First-principles data

1. ZrTi2SnS8 [P2/m], +1.5% biaxial strain in the (001) plane: HSE12s computed smallest direct gap 1.255 eV
2. YAgNiB2C [I-4m2]: HSE12s computed band gap 0.00 eV
3. ordered Bi2S0.5Se2.5 [C2/m]: PET-MAD-S 1.6 (machine-learned potential) lowest optical phonon at the zone centre (negative if imaginary) -32.54 cm⁻¹
4. ordered K0.5Na0.5TlI2 [P2/m], +3% uniaxial strain along [100], other dimensions held: SevenNet-l3i5 (machine-learned potential) energy relative to the unstrained cell 2.225 meV/atom, uniaxial stress, positive in tension 0.530 GPa
5. B2 NiAl [Pm-3m]: LDA density of states within about 0.2 eV of the Fermi level 0.396 states/eV per atom, mean Fermi velocity 7.262 10⁵ m/s
6. AlPtNiZn [I-4m2]: rSCAN density of states within about 0.2 eV of the Fermi level 0.308 states/eV per atom, mean Fermi velocity 7.770 10⁵ m/s
7. SrRuIrSe6 [P312]: BLYP (remark: doubtful: it relaxed to a cell whose proportions differ from the given one's by over 8%) formation energy -0.50 eV/atom
8. MgNi2O3 [C2/m]: GGA-PBEsol formation energy -1.35 eV/atom